Relaxed structures from a DFT study of interstitial F at the P core of the 90° Shockley partial in InP (F-43m)

They can include metastable forms and reference structures, such as a clean host or a free molecule. Learned potentials proposed many of the starting structures, and made any amorphous part.

The defect in the dipole's cell (FIn288P288, charge +1), relaxed in r2SCAN:
577
Lattice="20.4103 -20.5032 0.021 22.9027 20.5032 -0.0398 0 0 16.707" pbc="T T T"
P 11.419 -10.674 0.021
P 28.309 -7.251 0.001
In 8.95 -6.395 0.019
In 23.549 -6.392 -0.002
In 30.709 -6.401 0.025
P 37.693 -3.93 -0.009
P 8.856 -3.833 0.023
P 30.797 -3.837 0.014
In 3.967 -2.987 0.008
P 3.578 -0.439 0.043
P 36.875 2.927 -0.013
P 22.071 2.985 -0.014
P 15.01 3.108 -0.007
In 17.389 3.911 -0.002
In 24.496 3.86 -0.017
P 17.445 6.449 0.005
P 24.599 6.417 -0.009
P 31.885 6.353 0.033
In 34.3 7.241 -0.01
In 12.659 7.273 -0.016
In 19.84 7.288 -0.005
In 27.023 7.259 -0.004
P 12.65 9.806 -0.011
P 19.844 9.836 0.003
P 27.052 9.823 -0.008
In 15.046 10.642 0.035
In 22.241 10.695 -0.01
In 29.472 10.672 0.006
P 29.438 13.239 -0.014
P 22.186 13.253 -0.015
In 17.394 14.031 -0.008
In 24.589 14.103 -0.021
In 19.635 17.497 -0.034
In 8.167 0.44 0.084
In 31.86 3.745 0.083
P 15.007 13.183 0.092
In 14.548 0.599 0.197
In 33.213 -3.056 0.306
P 34.044 -0.62 0.956
In 12.062 0.604 1.465
P 36.095 -0.663 1.779
P 12.758 -3.735 1.935
In 25.423 0.422 1.938
In 12.673 -6.32 2.031
P 22.953 -0.429 2.049
In 40.853 0.442 2.027
P 11.429 3.04 2.025
In 6.738 3.912 2.048
In 13.788 3.957 2.048
In 9.057 7.308 2.035
In 23.227 17.512 2.048
P 22.866 20.061 2.036
P 17.629 -17.512 2.086
In 20.036 -16.653 2.092
P 19.915 -14.098 2.091
P 27.082 -14.051 2.071
In 15.026 -13.278 2.094
In 22.317 -13.241 2.091
P 15.038 -10.695 2.091
P 22.286 -10.686 2.087
P 29.448 -10.662 2.078
In 31.859 -9.879 2.088
In 10.213 -9.782 2.114
In 17.463 -9.832 2.093
In 24.683 -9.818 2.087
P 17.519 -7.263 2.096
P 24.717 -7.267 2.085
P 31.846 -7.348 2.093
P 10.233 -7.19 2.103
In 19.946 -6.408 2.089
In 27.114 -6.414 2.082
P 27.207 -3.865 2.067
P 5.223 -3.825 2.107
P 20.098 -3.847 2.092
In 36.54 -3.174 2.121
In 22.527 -2.966 2.072
In 29.603 -3.048 2.098
In 7.642 -2.936 2.144
In 15.283 -2.938 2.054
P 29.987 -0.521 2.051
P 15.909 -0.448 2.103
In 4.776 0.434 2.138
In 18.283 0.428 2.094
P 4.388 2.977 2.073
P 18.511 2.983 2.081
P 25.701 2.981 2.059
In 35.53 3.704 2.073
In 28.154 3.819 2.067
In 20.908 3.856 2.078
P 35.508 6.308 2.064
P 21.007 6.411 2.083
P 28.241 6.391 2.08
P 13.845 6.484 2.084
In 30.68 7.226 2.12
In 16.252 7.276 2.093
In 23.411 7.279 2.081
P 16.248 9.815 2.116
P 23.437 9.838 2.081
P 30.704 9.814 2.094
In 18.641 10.669 2.092
In 25.848 10.693 2.079
P 18.588 13.218 2.093
P 25.811 13.257 2.071
In 20.973 14.09 2.076
In 28.225 14.115 2.077
P 20.842 16.645 2.056
In 34.229 -6.527 2.23
P 33.024 2.893 2.237
P 7.228 -0.393 2.271
P 34.176 -3.998 2.428
In 32.316 0.411 2.519
P 12.335 -0.437 3.836
In 37.107 0.418 4.002
In 11.635 -2.902 4.084
P 26.411 -0.434 4.131
P 39.592 -0.44 4.062
In 28.8 0.429 4.064
P 14.929 2.976 4.112
P 36.853 2.963 4.143
P 7.876 3.104 4.144
In 24.505 3.849 4.147
In 39.287 3.831 4.128
In 10.254 3.966 4.106
P 10.256 6.498 4.118
P 24.44 16.648 4.142
In 19.649 17.524 4.139
P 21.231 -17.521 4.182
In 23.623 -16.657 4.187
P 16.278 -14.11 4.178
P 23.508 -14.106 4.18
In 18.695 -13.252 4.178
In 25.896 -13.239 4.176
P 11.42 -10.692 4.193
P 18.678 -10.69 4.176
P 25.855 -10.693 4.175
In 28.248 -9.854 4.17
In 13.832 -9.786 4.17
In 21.09 -9.832 4.176
P 21.139 -7.273 4.174
P 28.249 -7.319 4.173
P 13.863 -7.196 4.15
In 30.664 -6.582 4.19
In 16.312 -6.379 4.178
In 23.545 -6.4 4.171
In 9.028 -6.258 4.19
P 30.645 -4.066 4.167
P 37.722 -3.92 4.226
P 16.431 -3.81 4.185
P 23.682 -3.846 4.165
P 9.067 -3.645 4.196
In 3.938 -2.996 4.184
In 18.902 -2.975 4.174
In 26.092 -2.981 4.159
P 3.556 -0.449 4.188
P 19.358 -0.442 4.221
In 1.141 0.432 4.156
In 14.72 0.409 4.166
In 21.799 0.434 4.163
P 29.347 2.947 4.181
P 22.08 2.986 4.164
In 17.319 3.842 4.153
P 31.874 6.342 4.238
P 17.412 6.395 4.177
P 24.614 6.415 4.162
In 34.305 7.218 4.158
In 12.653 7.31 4.163
In 19.81 7.255 4.168
In 27.035 7.278 4.16
P 12.642 9.841 4.173
P 19.83 9.808 4.176
P 27.077 9.849 4.163
In 15.055 10.623 4.213
In 22.226 10.679 4.169
In 29.5 10.721 4.171
P 22.176 13.236 4.163
P 29.508 13.307 4.157
In 17.403 14.035 4.197
In 24.576 14.091 4.156
In 31.851 3.755 4.325
P 15.031 13.156 4.269
In 8.351 0.591 4.384
In 32.92 -3.086 4.491
P 32.235 -0.603 5.102
In 10.862 0.621 5.594
P 30.168 -0.633 5.953
P 36.13 -0.502 6.143
In 29.585 -3.124 6.239
In 40.827 0.432 6.153
In 25.334 0.459 6.248
P 11.429 3.055 6.162
In 20.889 3.843 6.246
In 13.807 3.892 6.181
In 28.125 3.854 6.239
P 13.837 6.434 6.233
In 9.063 7.3 6.216
In 23.404 7.265 6.247
In 25.843 10.68 6.25
P 25.803 13.242 6.242
In 28.216 14.096 6.237
P 20.842 16.65 6.233
In 23.226 17.519 6.23
P 22.862 20.07 6.198
P 17.605 -17.519 6.262
In 20.019 -16.662 6.268
P 19.904 -14.105 6.27
P 27.086 -14.059 6.276
In 15.069 -13.233 6.266
In 22.309 -13.249 6.269
P 15.052 -10.663 6.256
P 22.279 -10.692 6.267
P 29.451 -10.666 6.26
In 31.856 -9.863 6.288
In 10.215 -9.787 6.278
In 17.477 -9.822 6.263
In 24.676 -9.826 6.262
P 17.527 -7.259 6.256
P 24.708 -7.275 6.263
P 31.848 -7.331 6.3
P 10.23 -7.194 6.274
In 19.953 -6.409 6.261
In 27.11 -6.442 6.264
In 12.668 -6.326 6.259
P 20.098 -3.852 6.256
P 27.189 -3.893 6.261
P 5.206 -3.85 6.26
P 12.737 -3.734 6.262
In 22.527 -2.979 6.256
In 36.506 -3.047 6.281
In 7.615 -2.943 6.256
In 15.24 -2.949 6.294
P 7.033 -0.442 6.336
P 22.92 -0.438 6.269
In 4.651 0.43 6.306
In 18.135 0.433 6.289
P 4.39 2.983 6.259
P 18.473 2.976 6.25
P 25.679 3.003 6.253
In 35.638 3.83 6.273
In 6.752 3.901 6.252
P 20.996 6.4 6.256
P 28.227 6.415 6.259
P 35.556 6.394 6.25
In 16.237 7.258 6.263
In 30.662 7.256 6.299
P 16.245 9.8 6.299
P 23.432 9.826 6.254
P 30.698 9.833 6.267
In 18.641 10.648 6.268
P 18.6 13.194 6.275
In 20.976 14.093 6.251
In 34.238 -6.515 6.367
P 15.656 -0.402 6.383
P 33.22 2.931 6.425
P 34.186 -3.976 6.482
In 33.83 0.443 6.81
P 10.706 -0.422 8.018
In 29.124 0.432 8.173
In 37.356 0.398 8.182
In 10.287 3.938 8.242
In 25.895 -13.198 8.35
In 28.277 -9.808 8.346
P 13.889 -7.237 8.33
P 16.472 -3.85 8.348
P 23.693 -3.838 8.347
In 26.102 -2.955 8.341
In 11.292 -2.936 8.264
P 39.751 -0.454 8.284
P 26.625 -0.427 8.258
In 21.733 0.44 8.336
P 36.88 2.932 8.345
P 7.949 2.991 8.318
P 22.056 2.986 8.342
P 29.384 2.976 8.305
P 14.947 3.136 8.328
In 39.291 3.847 8.325
In 17.369 3.893 8.34
In 24.482 3.864 8.338
P 24.592 6.42 8.345
P 10.259 6.469 8.299
In 34.305 7.235 8.343
In 12.662 7.271 8.32
In 19.828 7.275 8.347
In 27.017 7.264 8.349
P 12.653 9.803 8.338
P 27.051 9.828 8.345
In 22.236 10.687 8.344
P 22.184 13.246 8.341
P 29.445 13.249 8.334
In 24.586 14.099 8.332
P 24.46 16.657 8.317
In 19.639 17.494 8.326
P 21.229 -17.521 8.357
In 23.62 -16.653 8.361
P 16.28 -14.096 8.36
P 23.515 -14.098 8.358
In 18.698 -13.242 8.36
P 11.416 -10.68 8.372
P 18.675 -10.68 8.357
P 25.877 -10.653 8.352
In 13.84 -9.814 8.352
In 21.089 -9.825 8.355
P 21.138 -7.265 8.354
P 28.305 -7.259 8.354
In 8.957 -6.379 8.362
In 16.331 -6.411 8.351
In 23.549 -6.398 8.353
In 30.706 -6.423 8.376
P 30.784 -3.863 8.364
P 37.694 -3.927 8.359
P 8.868 -3.81 8.359
In 3.965 -2.989 8.356
In 18.924 -2.998 8.351
P 19.311 -0.455 8.357
P 3.546 -0.448 8.413
In 1.112 0.429 8.357
In 8.261 0.435 8.371
P 17.427 6.434 8.355
P 31.879 6.355 8.386
P 19.838 9.824 8.36
In 15.048 10.642 8.385
In 29.472 10.68 8.355
P 15.007 13.184 8.442
In 17.394 14.032 8.354
In 14.638 0.632 8.487
In 31.866 3.772 8.455
In 33.189 -3.083 8.645
P 33.934 -0.614 9.255
In 11.916 0.66 9.947
P 36.002 -0.623 10.112
P 12.731 -3.736 10.302
P 30.043 -0.496 10.334
In 25.366 0.446 10.339
P 17.634 -17.509 10.44
In 20.039 -16.649 10.446
P 19.916 -14.095 10.445
P 27.09 -14.064 10.426
In 22.317 -13.238 10.443
P 15.036 -10.694 10.446
P 22.288 -10.683 10.44
P 29.451 -10.67 10.431
In 31.862 -9.889 10.44
In 17.462 -9.834 10.447
In 24.685 -9.817 10.441
P 31.849 -7.359 10.444
P 24.723 -7.265 10.439
In 19.946 -6.413 10.444
In 27.123 -6.415 10.438
In 12.665 -6.329 10.39
P 20.095 -3.851 10.447
P 27.227 -3.861 10.426
In 15.25 -2.979 10.413
In 22.524 -2.974 10.432
In 29.626 -3.035 10.449
P 22.919 -0.431 10.406
In 40.845 0.445 10.401
P 4.409 2.978 10.425
P 18.475 2.982 10.436
P 25.698 2.992 10.411
P 11.426 3.11 10.359
In 35.54 3.706 10.433
In 28.16 3.822 10.421
In 6.764 3.899 10.376
In 20.888 3.85 10.433
In 13.802 3.986 10.427
P 35.507 6.308 10.42
P 20.995 6.405 10.438
P 28.236 6.392 10.43
P 13.842 6.503 10.436
In 9.063 7.3 10.382
In 16.255 7.28 10.448
In 23.402 7.275 10.437
P 23.434 9.835 10.435
P 30.7 9.819 10.443
In 18.641 10.67 10.449
In 25.845 10.693 10.432
P 25.812 13.257 10.423
In 20.972 14.088 10.431
In 28.227 14.114 10.426
P 20.841 16.643 10.416
In 23.226 17.51 10.404
P 22.851 20.057 10.402
In 15.027 -13.278 10.451
In 10.212 -9.784 10.464
P 17.517 -7.264 10.451
P 10.226 -7.192 10.451
P 5.227 -3.823 10.456
In 36.514 -3.135 10.463
In 7.648 -2.949 10.482
P 15.771 -0.452 10.493
In 4.787 0.435 10.465
In 18.204 0.436 10.455
In 30.672 7.235 10.476
P 16.248 9.818 10.469
P 18.586 13.22 10.453
In 34.228 -6.528 10.579
P 7.271 -0.394 10.562
P 33.028 2.88 10.591
P 34.166 -3.996 10.77
In 32.347 0.408 11.003
P 12.213 -0.428 12.277
In 28.797 0.432 12.347
P 39.56 -0.438 12.418
In 37.058 0.409 12.4
P 21.239 -17.52 12.533
In 23.63 -16.652 12.532
P 16.28 -14.108 12.532
P 23.509 -14.103 12.532
In 18.696 -13.25 12.531
In 25.898 -13.242 12.526
P 11.42 -10.685 12.545
P 18.679 -10.689 12.529
P 25.856 -10.696 12.528
In 28.25 -9.86 12.523
In 13.833 -9.783 12.526
In 21.091 -9.832 12.529
P 21.142 -7.274 12.526
P 28.25 -7.325 12.529
P 13.861 -7.193 12.507
In 30.665 -6.59 12.537
In 16.312 -6.379 12.534
In 23.548 -6.401 12.524
In 9.021 -6.285 12.546
P 30.649 -4.076 12.515
P 16.425 -3.807 12.54
P 23.687 -3.847 12.519
P 9.044 -3.669 12.547
In 3.945 -2.999 12.535
In 18.898 -2.978 12.528
In 26.097 -2.982 12.514
In 11.592 -2.946 12.457
P 3.57 -0.45 12.519
P 26.415 -0.434 12.477
In 1.15 0.434 12.502
In 21.767 0.433 12.522
P 29.351 2.948 12.529
P 14.911 2.994 12.491
P 22.068 2.983 12.513
P 36.863 2.964 12.495
P 7.91 3.126 12.507
In 17.318 3.846 12.528
In 24.497 3.846 12.507
In 39.293 3.832 12.479
In 10.289 3.985 12.481
P 17.404 6.398 12.537
P 24.609 6.411 12.515
P 10.261 6.508 12.478
In 34.309 7.226 12.515
In 12.66 7.317 12.529
In 19.807 7.253 12.528
In 27.03 7.276 12.515
P 12.644 9.845 12.531
P 19.829 9.807 12.531
P 27.073 9.846 12.514
In 22.226 10.678 12.524
In 29.496 10.715 12.526
P 22.178 13.235 12.517
P 29.5 13.301 12.51
In 17.394 14.057 12.546
In 24.578 14.091 12.51
P 24.446 16.648 12.495
In 19.636 17.529 12.491
P 37.701 -3.895 12.568
P 19.309 -0.437 12.567
In 14.651 0.445 12.596
P 31.873 6.362 12.585
In 15.056 10.629 12.567
P 15.028 13.162 12.622
In 8.257 0.62 12.692
In 31.85 3.784 12.67
In 32.929 -3.108 12.852
P 32.237 -0.632 13.458
P 30.138 -0.675 14.21
In 10.944 0.636 14.19
P 36.005 -0.489 14.507
In 40.826 0.43 14.498
P 22.867 20.072 14.542
P 17.607 -17.52 14.614
In 20.019 -16.663 14.618
P 19.904 -14.106 14.622
P 27.088 -14.058 14.627
In 15.078 -13.221 14.621
In 22.308 -13.249 14.622
P 15.059 -10.653 14.609
P 22.278 -10.693 14.62
P 29.451 -10.666 14.616
In 31.855 -9.859 14.647
In 10.215 -9.788 14.635
In 17.483 -9.816 14.616
In 24.675 -9.827 14.614
P 17.533 -7.255 14.608
P 24.706 -7.278 14.616
P 10.23 -7.195 14.633
In 19.958 -6.406 14.612
In 27.106 -6.444 14.62
In 12.668 -6.325 14.618
P 27.176 -3.898 14.62
P 5.208 -3.847 14.618
P 20.104 -3.849 14.604
P 12.736 -3.727 14.622
In 29.574 -3.15 14.589
In 7.626 -2.971 14.623
In 22.532 -2.974 14.611
In 36.496 -3.009 14.633
P 22.942 -0.437 14.601
In 4.661 0.44 14.626
In 25.381 0.433 14.642
P 4.395 2.988 14.606
P 18.48 2.976 14.611
P 25.677 2.99 14.6
P 11.427 3.092 14.559
In 20.894 3.841 14.604
In 6.756 3.904 14.633
In 13.844 3.893 14.605
In 28.112 3.853 14.588
In 35.661 3.858 14.616
P 13.834 6.436 14.6
P 20.999 6.4 14.611
P 28.228 6.416 14.607
P 35.569 6.419 14.605
In 9.065 7.3 14.584
In 16.237 7.262 14.63
In 23.408 7.265 14.603
P 23.434 9.826 14.608
P 30.698 9.834 14.62
In 18.64 10.653 14.619
In 25.846 10.679 14.605
P 18.597 13.201 14.618
P 25.804 13.242 14.597
In 20.975 14.096 14.602
In 28.218 14.094 14.596
P 20.84 16.654 14.58
In 23.226 17.521 14.58
P 31.844 -7.326 14.656
In 34.236 -6.515 14.726
In 15.245 -2.929 14.652
P 7.068 -0.449 14.675
In 18.108 0.434 14.658
P 33.247 3.016 14.742
In 30.666 7.256 14.664
P 16.243 9.804 14.653
P 34.19 -3.98 14.848
P 15.635 -0.384 14.769
In 33.637 0.536 15.3
P 10.53 -0.476 16.449
In 37.335 0.386 16.488
In 29.484 0.478 16.485
F 31.758 0.793 16.533
In 11.278 -2.957 16.625
P 39.743 -0.453 16.622
P 26.742 -0.422 16.608
P 21.227 -17.523 16.706
In 23.615 -16.653 16.715
P 16.282 -14.099 16.713
P 23.515 -14.097 16.709
In 18.698 -13.244 16.713
In 25.892 -13.193 16.703
P 18.677 -10.68 16.71
P 25.877 -10.648 16.703
In 13.843 -9.811 16.705
In 21.09 -9.824 16.709
In 28.278 -9.799 16.701
P 21.139 -7.263 16.707
P 13.896 -7.237 16.681
In 16.336 -6.405 16.701
P 16.483 -3.847 16.694
P 23.7 -3.835 16.698
In 18.932 -2.991 16.699
In 26.1 -2.904 16.692
P 19.356 -0.455 16.686
In 1.133 0.427 16.696
In 21.77 0.435 16.676
P 7.933 2.999 16.695
P 29.373 3.021 16.655
In 39.284 3.841 16.677
In 10.281 3.933 16.674
P 10.255 6.466 16.664
P 24.461 16.662 16.668
